Computed values

KCsSiAs2 (space group C2/m); r2SCAN+rVV10; shear modulus G 7 GPa; Young's modulus 19 GPa
W4Cd3Se8Cl6 (space group P312); r²SCAN; mean atomic volume 24.9 Å^3/atom
Cd2Ca8As2S7 (space group R-3m); DD-RSH-CAM with spin-orbit coupling; calculated excess of the smallest direct bandgap over the fundamental bandgap at the DD-RSH-CAM level 0.59 eV
MoLa15O16Se4S8(0 1 1) surface (space group Pmm2); r²SCAN; γ_surf 0.82 J m⁻²
rhodium selenide Rh2Se3 (space group Pbcn); r2SCAN+rVV10; ΔEf -0.52 eV/atom
Al16Y6Gd6Si3O48 (space group R3); r²SCAN; ΔEf -3.50 eV/atom
B2 RuSi(1 1 0) surface; r²SCAN; r2SCAN-calculated energy of nondissociative adsorption of H2O -0.36 eV
FrAt (space group Pm-3m); r2SCAN+rVV10; shear modulus G 8 GPa; Young's modulus 20 GPa
InSi4S (space group R-3m); optB86b-vdW; mean atomic volume 22.4 Å^3/atom
In2Sr3BaO6Cl2 (space group P21); r²SCAN; shear modulus G 38 GPa; Young's modulus 98 GPa
AlInTeO6 (space group P-31c); r2SCAN+rVV10; density 6.15 g/cm³; E_compound − E_competing phases 13 meV atom⁻¹; cohesive energy per atom 4.93 eV/atom
Ti4LaBaAs4O2 (space group P4/mmm); r²SCAN; net spin moment 0.00 μB/atom
barium titanium oxide BaTi3O7 (space group P21/m); HSE; calculated minimum direct energy gap 4.41 eV; calculated Eg (with SOC) 4.01 eV
InBi (space group P4/nmm); DFT-LDA; net spin moment 0.00 μB/atom
Sc2V4O9 (space group P-3c1); HSE; mean atomic volume 10.6 Å^3/atom
hafnium titanium oxide Hf3TiO8 (space group P-1); r²SCAN; bulk modulus 191 GPa
TlPt3Pd5SrSi8 (space group Pm); r²SCAN; E_compound − E_competing phases 32 meV atom⁻¹; density of states at the Fermi level 0.16 per eV per atom
vanadium telluride V2Te (space group Pmmn); r²SCAN; largest local moment 2.35 μ_B; volume magnetization μ0M 0.00 T; spin polarization ratio at the Fermi energy (absolute value) 0.00 %
sodium bismuth niobium oxide Na7Bi2Nb5O21 (space group R3); HSE; calculated energy gap 3.14 eV
RhSiSe (space group P21/c), point defect H_i; the study of a defect (r2SCAN, against HSE06's band edges); ΔHf of the defect at EF = E_VBM + Eg/2 in its most favorable growth limit 1.44 eV
strontium manganese germanide SrMnGe (space group P4/nmm), pair: Ge Mn; a learned potential; lowest two-atom swap energy from a machine-learned potential (MLIP-relaxed cells, no DFT relaxation) 2.57 eV; MLIP energy of the most stable alternative ordering relative to the crystal (smallest cells, or any cell if clearly below the crystal, relaxed with the MLIP but not DFT) 284 meV atom⁻¹
NiS2O7 (space group P21/c); r2SCAN+U; largest local moment 1.75 μ_B; volume magnetization μ0M 0.00 T; ferromagnetic stabilization energy relative to the lowest competing magnetic order -4 meV per magnetic atom
FeMgLaCaO6 (space group Pc), neutral point defect V_O, at the O-rich extreme; r2SCAN+rVV10; formation enthalpy 2.36 eV
RaSiSe3 (space group Pnma); HSE; calculated minimum direct energy gap 3.02 eV; calculated Eg (with SOC) 2.95 eV
KTi12Sn2Bi4Sb8 (space group P6/mmm); r2SCAN+rVV10; ΔEf -0.46 eV/atom
Na-Li compound Na14Li (space group P42/mnm), (1 0 0)-oriented surface; r²SCAN; γ_surf 0.25 J m⁻²
GaZn4SbSe8 (space group P-4); r2SCAN+rVV10; shear modulus G 25 GPa; Young's modulus 62 GPa
NiPt (space group P3m1), (0001) surface, slab: large; r²SCAN; E_ads(F) from r2SCAN 0.89 eV
Ba2CO4 (space group Pnma); HSE; calculated energy gap 6.05 eV
Ca2Pr6O7Br8 (space group Pmm2), no spin; r2SCAN+rVV10; ΔEf -3.01 eV/atom
AlZnMg6SbTe7 (space group Pmn21); r2SCAN+rVV10; calculated energy gap 1.92 eV
FeSbO4(1 1 0) surface (space group P-421m); r²SCAN; γ_surf 1.11 J m⁻²